Computed values

At the r2SCAN meta-GGA level, SrAuZn (space group P-6m2) shows an electrons per atom (filled shells, Au 5d) of 9.8, a band centre from the Fermi level (filled shells, Au 5d) of -4.78 eV, an electrons per atom (filled shells, Zn 3d) of 10 and a band centre from the Fermi level (filled shells, Zn 3d) of -7.58 eV.
According to r2SCAN meta-GGA, Ag2PdO2 (space group C2/m) has an electron mass (along b) of 0.53 m_e, an electron mass (at 27° from [101]) of 0.65 m_e and an electron mass (at 12° from [10−1]) of 1.6 m_e.
According to r2SCAN+U, NaTi$_{4}$O$_{8}$ (space group P-1, No. 2) has a mean electron mass of 10.00 electron masses.
According to r2SCAN meta-GGA, Rb$_{3}$Bi(PO$_{4}$)$_{2}$ (space group P-3m1, No. 164) has a volume of 16.9 Å³ per atom.
At the r2SCAN meta-GGA level, CoNi$_{3}$ (space group I4/mmm, No. 139) shows a mean Bader charge (Co) of 0.21 e and a mean Bader charge (Ni) of -0.07 e.
At the r2SCAN meta-GGA level, Ca2Ir4GeP3 (space group P-4m2) shows an absorption of a small sphere in water (400 to 700 nm) of 20 μm²/μm³ and an absorption of a small sphere in water (700 to 1350 nm) of 5.6 μm²/μm³.
At the r2SCAN meta-GGA level, Pd$_{4}$Pt$_{4}$Bi (space group I4/mmm, No. 139) (remark: metallic, and in good metals electrons carry most of the heat) shows a bulk over shear modulus of 4.28, a longitudinal sound speed of 3.96 km/s, a transverse sound speed of 1.67 km/s, a mean sound speed of 1.89 km/s, a Debye temperature of 224 K and a minimum lattice thermal conductivity of 0.64 W/(m K).
At the HSE06 hybrid DFT level, K2BaZn2S4 (space group C2/m) shows a calculated least direct gap of 3.17 eV and a calculated band gap with spin-orbit coupling of 3.11 eV.
According to r2SCAN meta-GGA, Ni$_{5}$SnSi (space group P4/mmm, No. 123) has a width of hyperbolic range of 0.00 eV and a mean interband ε2 from 800 to 2500 nm of 63.
At the r2SCAN meta-GGA level, Sc4SnCSb (space group Cmcm) shows an interband ε2 (0.5 eV) of 17, an interband ε2 (0.75 eV) of 16, an interband ε2 (1 eV) of 20, an interband ε2 (1.25 eV) of 15, an interband ε2 (1.5 eV) of 13 and an interband ε2 (2 eV) of 16.
At the r2SCAN meta-GGA level, Ag2SeCl (space group P21/c) shows an energy of formation of -0.36 eV per atom.
At the r2SCAN meta-GGA level, Y$_{3}$CuGe$_{2}$ (space group Pnma, No. 62) shows a volume of 22.8 Å³ per atom.